Simulation summary

HSE06 predicts that GeSb2STe3 (R3m, #160) (remark: doubtful: the step to a band edge, which was taken from another method's bands, may not hold here) has a theoretical minimum direct band gap of 0.198 eV.
r²SCAN gives a (010) slab of AuGa (Pnma, #62) (film 5.6 angstroms in thickness) (remark: doubtful) a DOS near E_F (about ±0.2 eV) of 0.299 states/eV per atom.
LDA gives a two-dimensional crystal of NbSTe (R3m, #160) (1 monolayer) a DOS near E_F (about ±0.2 eV) of 1.135 states/eV per atom.
PBE predicts that a (11-20) slab of NaBiS2 (R-3m, #166) (film 6.0 angstroms in thickness) (remark: doubtful: it includes the strain energy of another functional's geometry) has a surface energy of 0.61 J m⁻².
PET-MAD-S 1.6 (machine-learned potential) gives Ti3PtSi4 (Pm, #6) an enthalpy of formation of -0.61 eV/atom.
PBEsol predicts that a V(W)^0 center in WCrO4 (P-42_1m, #113) (24-site supercell) has a total spin moment per cell of 1.937 Bohr magnetons and a maximum spin magnetic moment on a single atom of 2.273 Bohr magnetons.
PBE predicts that a two-dimensional crystal of CdI2 has an electron affinity χ of 3.94 eV.
PBE+D3(BJ) gives a (001) slab of LuGaO3 (C2/m, #12) (film 17.9 angstroms in thickness) (remark: doubtful: it includes the strain energy of another functional's geometry) a surface energy of 1.81 J m⁻².
HSE06@PBE gives the (100) surface of ZrO2 (P42/nmc) (9.0 Å film) an ionization energy of 6.26 eV.
PBE gives a (110) slab of W2Mo5 (C2/m, #12) (film 13.0 angstroms in thickness) a surface energy of 3.08 J m⁻².
PBE predicts that a two-dimensional crystal of 2H-WTe2 (3-layer-thick film) has a conduction-band effective mass of 0.45 m_e.
WC gives a (010) slab of TiCrO4 (Cmmm, #65) (film 9.7 angstroms in thickness) a magnetization M of 0.33 μ_B/atom.